Calculated properties

UAl3 [Pm-3m], transition: Néel / r2SCAN disordered spins / MFA antiferromagnetic ordering temperature T_N from disordered magnetic moments: 522 K